Simulation summary

PBEsol run on antifluorite Li2S, +1% (001) biaxial strain finished: energy relative to the unstrained cell = 0.902 meV/atom, mean in-plane stress, positive in tension = 0.945 GPa
PBEsol run on trigonal ordered CuIn0.5Ga0.5O2 in P-3m1, -2.4% (0001) biaxial strain finished: energy relative to the unstrained cell = 10.62 meV/atom, mean in-plane stress, positive in tension = -5.657 GPa